First-principles data

* aqueous cleavage of the Ge-O bond in Ge(GeH₃)₃-OGeH₃ (cluster model of germanium's native oxide) by HF₂⁻, 3 extra explicit H2O, [etchant] = 1 M, associative pathway: r2SCAN-D4/SMD//B3LYP-D4 (remark: this method missed its lab check; no saddle was found, so a constrained structure stands in for it) ΔG_TS1 relative to the sum of the isolated reactants (Ge–F bond making, T = 25 °C) 59.8 kJ mol⁻¹
* Rh (space group Fm3̄m, cubic), Pd randomly substituted for Rh, N_defects/N_sites = 5.8/100: PBEsol ρ 12.7 g/cc, volumetric strain with respect to the ideal crystal with an equal number of sites (error bar of at least 0.5 percentage points) 0.4 %
* *MoO₂Cl₂ → *MoO₂Cl + *Cl on Mo(321) predosed with boron to 16.2 atoms nm⁻², supercell area of 1.11 nm²: harmonic transition-state theory on optB88-vdW//rev-vdW-DF2 (remark: the same calculation in rev-vdW-DF2 missed its lab check on clean surfaces' barriers; it may split as it lands; the barrier may be far too high, as the path may not begin at the reactant's lowest pose; the search may have missed a lower arrangement of the layer; may be too fast, as any rise to the separated fragments isn't counted) log10 kf(200 °C) in s⁻¹ 6.1, log10 kf(300 °C) in s⁻¹ 7.3, log10 kf(400 °C) in s⁻¹ 8.1
* gas-phase adduct of Sn(CH₃)₃(OH) with H₂O preceding protonolysis to Sn(CH₃)₂(OH)₂ and CH₄, singlet state: PBE0-D3(BJ)//ωB97X-D3(BJ) (remark: not checked against measurements) H_rel (298 K, separated reactants as zero) -30.4 kJ mol⁻¹
* indium gallium oxide (amorphous, 1 In per 2 Ga), Ga atom (bonded to 4 O at 1.83 to 1.89 Å), defect-free quenched configuration #8: r2SCAN (remark: such values missed their lab check; a learned potential made the glass) nuclear quadrupole coupling constant C_Q of ⁷¹Ga 23.3 MHz, quadrupolar asymmetry 0.61
* added carbon atom in amorphous Ta₅₀C₂₅N₂₅, in one cell, at the highest saddle of the easiest endless path, with nearby atoms N 1.92, Ta 2.10, Ta 2.16, Ta 2.18, Ta 2.33 Å away, without zero-point energy: r2SCAN (remark: not checked against measurements; exchange with the host's own atoms wasn't searched, and may be easier; for H in metallic glasses such barriers are mostly above the measured ones; a learned potential made the glass) EP per atom, from diamond 3.17 eV
* surface reaction CH₃C(O)₂CHC(CH₃)O(ads) → acac(ads) + O(ads) on Ir(100), acac: acetylacetonate: rev-vdW-DF2 (remark: this method missed its lab check) forward activation barrier from the adsorbed reactant 0.13 eV
* the reaction N2O* → NO* + N* on Ru(0001) precovered with 1.3 dmbd per nm², 1.59 nm² cell, dmbd: 2,3-dimethylbutadiene: optB88-vdW//rev-vdW-DF2 (remark: not checked against measurements) surface reaction energy ΔE, each adsorbate in its own cell -2.29 eV